Calculated properties

Within LDA (VWN), a two-dimensional structure of MoSTe is found to have a directionally averaged hole effective mass (harmonic mean) of 5.817 m₀.
Within DFT (r2SCAN), Sr2HfSnO6 [P4/mbm, #127] (remark: doubtful) is found to have a directionally averaged hole effective mass (harmonic mean) of 2.127 m₀.
PbS2O5 [P21/c, #14] (+3% equibiaxial strain in (001), other strain components zero) was studied in TPSS, where its directionally averaged hole effective mass (harmonic mean) equals 1.757 m₀.
Within DFT (PBEsol), K2NaAsCl6 [Fm-3m, #225] (external pressure of 1 GPa) is found to have a directionally averaged hole effective mass (harmonic mean) of 2.115 m₀.
LiAgF2 [Cm, #8] (-2.4% [100] uniaxial strain, lateral dimensions fixed) was studied in AM05 (remark: doubtful), where its directionally averaged hole effective mass (harmonic mean) equals 6.438 m₀.
Within WC, Ga6P5As [C222, #21] is found to have a directionally averaged hole effective mass (harmonic mean) of 0.176 m₀.
KInBr2 [P-3m1, #164] was studied in rSCAN (remark: doubtful), where its directionally averaged hole effective mass (harmonic mean) equals 1.202 m₀.
Sn2CdS3 [P-3m1, #164] was studied in mBJ, where its directionally averaged hole effective mass (harmonic mean) equals 0.431 m₀.